Calculated properties

Rb<sub>2</sub>CsNbO<sub>4</sub> (I-42m), shear strain of +4.5% between the [001] and [100] directions | GW (G0W0@HSE06) | calculated band gap: 5.66 eV
V<sub>2</sub>CSb (P6<sub>3</sub>/mmc), +4.5% biaxial strain in (0001), no Poisson relaxation | PBEsol+DMFT | calculated band gap: 0.00 eV
ordered Hf<sub>0.75</sub>Zr<sub>0.25</sub>O<sub>2</sub> (P-1) | B3LYP | calculated band gap: 5.24 eV
C<sub>26</sub>H<sub>17</sub>F<sub>2</sub>NO<sub>4</sub> (P-1) | DD-r²SCANH | calculated band gap: 5.18 eV